We ran r2SCAN+rVV10//rev-vdW-DF2 on the reaction Ru(cymene)* → Ru(cyclo[C(C(CH3)2)CHCHC(CH3)CHCH])* + H* on Ru(0001) (cymene: p-cymene) (remark: the same calculation in rev-vdW-DF2 missed its lab check) and found that its activation barrier relative to the adsorbed reactant is 0.93 eV. When cyclo[C(C)CCHCHCHCH]* → CCHCHCHCHCC* on Mo(110) is calculated with r2SCAN+rVV10//rev-vdW-DF2 (remark: the same calculation in rev-vdW-DF2 missed its lab check), the activation barrier relative to the adsorbed reactant is 0.89 eV. When the reaction PF* → F* + P* on Rh(211) is calculated with optB88-vdW//rev-vdW-DF2 (remark: the same calculation in rev-vdW-DF2 missed its lab check), the activation barrier relative to the adsorbed reactant is 0.87 eV. When CH3 loss from Si(CH3)3(OC(CF3)(CHC(CF3)(O)))* to give Si(CH3)2(OC(CF3)(CHC(CF3)(O)))* and CH3* on Ir(111) is calculated with RPBE//rev-vdW-DF2 (remark: the reactant is unbound in this method, so this means little), the activation barrier relative to the adsorbed reactant is 1.37 eV.